NP-SnPdLa, point defect Zr_La, substitution level 1/8 by HISS → density of states within about 0.4 eV of the Fermi level 0.478 states/eV per atom
LiAgAl2Se4 in I-42m, Hg substituting for Ag, 1 in 5 by r2SCAN+rVV10 (remark: doubtful: a missing or small moment may come from starting with too little spin, or none) → substitution energy 1.48 eV
WSi3C4(010) surface in Cm, 4.6 Å thick layer by DFT-r2SCAN → surface energy 2.16 J/m2
AlSc4YN6 in P3m1, point defect Y_Al[0], 48-atom simulation cell by DFT-r2SCAN → calculated widest gap near the Fermi level 0.360 eV, calculated gap between filled and empty levels 0.360 eV
V2Ru3Ge2 in R3m, (11-20) surface, 10.4 Å film by DFT-r2SCAN → calculated band gap 0.00 eV
Te4BiAs3Cl4 in Cm by rev-vdW-DF2 → electron effective mass 0.20 m_e
Al2InSc5 in I4/mcm, point defect Lu_Sc (6-fold site), substitution level 1/20 by DFT-HSE06 → density of states within about 0.4 eV of the Fermi level 0.637 states/eV per atom
Sn2Ga3NiY3 in P31m, point defect Ga_Sn[0], 27-atom host supercell, chemical potentials taken from the elemental phases by DFT-PBEsol → formation energy -0.04 eV